DFT results

When KO4Pd2Rb3 (space group Pmm2) is calculated with DFT-r2SCAN, the ΔEf is -1.1 eV atom⁻¹.
We ran r2SCAN+rVV10 on δ-BrH4N and found that its ΔEf is -0.6 eV atom⁻¹. In experiments on BrH4N (solid, Pm-3m), the formation enthalpy is -270.8 kJ/mol (298 K).
When LaPo (space group Fm-3m) is calculated with r2SCAN+rVV10, the ΔEf is -1.5 eV atom⁻¹.
We ran r2SCAN+U on FeMgO3 (space group R3) and found that its ΔEf is -2.0 eV atom⁻¹.
When 2H-AgCoO2 (space group P6_3/mmc) is calculated with r2SCAN+U, the ΔEf is -0.9 eV atom⁻¹.
When O4Ti3 (space group I4/mmm) is calculated with DFT-PBEsol, the ΔEf is -2.9 eV atom⁻¹.
When Ag2CuS4Ta (space group P-42m) is calculated with DFT-r2SCAN, the ΔEf is -0.6 eV atom⁻¹.
We ran DFT-r2SCAN on BeW2O7 (space group C2) and found that its ΔEf is -2.4 eV atom⁻¹.